## aqueous [Sn(C10H12N2O8)]²⁻, roughly trigonal prismatic, singlet, ligand bound by 2 amine N and 4 carboxyl O; ligand, in any protonation state: ethylenediaminetetraacetate
B3LYP-D4/C-PCM with 12 explicit outer waters results
mean Sn–O_carboxyl distance: 2.536 Å
mean tin–amine nitrogen bond length: 2.498 Å
no. of H-bonds donated to outer H₂O: 0.00
count of accepted hydrogen bonds from outer-sphere water: 10